Task: estimate the HISS+SOC result for a (11-20) slab of BaGaGeH (space group P3m1) (t_film = 4.3 Å).
Answer: ionization energy 3.8 eV

Q: What does PET-OMAD-S (machine-learned potential) give for Au4C6Se3S3 (space group P1)?
A: The elastic Debye temperature is 181.9 K.

Task: estimate the HISS result for Cu(i)⁰ in Ga6AlPAs6 (space group R3m) (periodic cell with 42 atoms) (remark: doubtful).
Answer: net spin moment of the cell 0.500 μB and largest spin moment on one atom 0.043 μB

Q: What does PET-OMAD-S (machine-learned potential) give for ordered HfIn0.5Al0.5 (space group P4/mmm)?
A: The shear modulus (Hill average) is 56.95 GPa, the Young's modulus (Hill average) is 145.0 GPa, the elastic constant C11 is 180.1 GPa, the elastic constant C12 is 71.70 GPa, the elastic constant C13 is 73.63 GPa and the elastic constant C33 is 162.7 GPa.

Task: estimate the r2SCAN result for Ta(Ti) in TiRh3In2 (space group P4/mmm) (substituted fraction x = 1/4).
Answer: lattice constant a 3.099 Å, lattice constant c 10.11 Å, mean distance from the doped site to its 8 nearest neighbours 2.647 Å and change in volume per atom 1.073 %

Task: estimate the rVV10 result for a two-dimensional (2D) nanosheet of ZrWMoS6 (space group Cm) (1 monolayer).
Answer: energy of formation -1.0 eV/atom

Task: estimate the PET-MAD-S 1.6 (machine-learned potential) result for Fr3K2AgSb2 (space group R-3m).
Answer: energy of formation -0.5 eV/atom

Task: estimate the HISS+SOC result for the (110) surface of YSO (space group Cmce) (10.2 Å film).
Answer: electron affinity 1.8 eV

Task: estimate the WC result for Ba2PbPdO4 (space group I4/mmm) (remark: doubtful: the cell and its end members may not have kept one structure).
Answer: energy of mixing from Ba3PdO4 and Pb3PdO4 in the I4/mmm structure -81.31 meV/atom

Task: estimate the r2SCAN result for a (110) film of Ba5Mg4Ga (about 9 Å thick ({110} on the underlying cubic axes)).
Answer: density of states within about 0.2 eV of the Fermi level 0.998 states/eV per atom

Task: estimate the PBEsol result for Ge8Se2TeS5 (space group Cm).
Answer: volume 21 Å³/atom

Q: What does HSE06 give for a (11-20) slab of ordered YTe0.5Se0.5 (space group P63/mmc) (t_film = 10.2 Å)?
A: The calculated band gap is 0.0 eV.

Q: What does HSE06 give for a (100) slab of Rb2VCl3F (space group Immm) (t_film = 10.5 Å) (remark: not the ground state)?
A: The net moment is 0.4 μB/atom.

Task: estimate the HISS result for the (100) surface of AgInSe2 (space group Pna21) (11.0 Å film).
Answer: calculated smallest direct gap 1.945 eV
In the lab, bulk AgInSe2 (I-42d) shows a band gap of 1.18 eV.

Q: What does r2SCAN+SOC give for Ti(Sc) (next to 1 Pd, 4 Rh and 3 Zn) in Sc4Rh2PdZn (space group R-3m) (substituted fraction x = 1/16)?
A: The density of states within about 0.4 eV of the Fermi level is 0.586 states/eV per atom.

Q: What does r2SCAN give for V(Ga)⁰ (site 1 of 4) in Ga4Al4N7As (space group Cm) (32-atom host supercell, chemical potentials taken from the elemental phases) (remark: doubtful: a missing or small moment may come from starting with too little spin, or none)?
A: The defect formation energy is 0.3 eV.

Task: estimate the HSE06 result for a (11-20) slab of Cd2HgO3 (space group R-3m) (t_film = 3.4 Å).
Answer: surface energy 0.4 J/m2

Task: estimate the SOGGA11 result for Ba2Zn3GaSn4 (space group P-4m2).
Answer: volume 28 Å³/atom

Task: estimate the r2SCAN+SOC result for Pt4Pd5In4 (space group P-1).
Answer: density of states within about 0.4 eV of the Fermi level 0.415 states/eV per atom

Task: estimate the r2SCAN+rVV10 result for a neutral Sn interstitial in AuInSn (space group Cm) (36-atom cell, from the pure elements).
Answer: defect formation energy 1.9 eV

Q: What does HSE06 give for ordered PbSe0.75Te0.25 (space group P4/mmm)?
A: The calculated band gap is 0.5 eV.

Task: estimate the PBEsol result for Hf2MoSi2 (space group P4/mbm).
Answer: energy of formation -0.8 eV/atom

Q: What does HSE06 give for ordered Nb3Se0.75S0.25 (space group Fm-3) (remark: doubtful: it includes the strain energy of another functional's geometry)?
A: The energy of mixing from Nb3S and Nb3Se in the Pm-3n structure is 3.463 meV/atom.

Q: What does HSE06 give for the (110) surface of MgCdSSe (space group P4/mmm) (10.9 Å film)?
A: The mean distance to the nearest neighbour is 2.634 Å, the distance between the film's outermost nuclei is 8.778 Å and the shortest distance between two atoms is 2.479 Å.

Task: estimate the HSE06 result for Hg substituting for Au in La3Au3Sb4 (space group I-43d) (1 in 12) (remark: doubtful: it includes the strain energy of another functional's geometry).
Answer: substitution energy 1.5 eV

Q: What does MACE-MPA-0 (machine-learned potential) give for a (001) slab of CoSeS (space group P213) (t_film = 8.3 Å)?
A: The surface energy is 0.4 J/m2.

Task: estimate the MACE-MPA-0 (machine-learned potential) result for Ti6CoNi5 (space group C2/m).
Answer: bulk modulus 147 GPa

Task: estimate the HSE06 result for Sr2CaSe3 (space group Cmcm).
Answer: volume 30 Å³/atom

Q: What does SevenNet-l3i5 (machine-learned potential) give for Ir3Ni7 (space group C2/m)?
A: The lowest optical phonon at the zone centre (negative if imaginary) is 75.15 cm⁻¹.

Task: estimate the HISS result for Ag3PTe4 (space group Pmn21).
Answer: calculated band gap 1.1 eV

Task: estimate the r2SCAN+D3(BJ) result for a two-dimensional (2D) nanosheet of Pt3TiTeSe7 (space group Cm) (1 monolayer).
Answer: energy of formation -0.5 eV/atom

Q: What does DD-r2SCANH give for Ga(Ti) in tetragonal Mg2TiO4 (substituted fraction x = 1/4) (remark: doubtful: the run may have ended in a false, metastable or unconverged electronic or spin state)?
A: The calculated widest gap near the Fermi level is 3.897 eV, the calculated gap between filled and empty levels is 0.000 eV and the largest spin moment on one atom is 0.300 μB.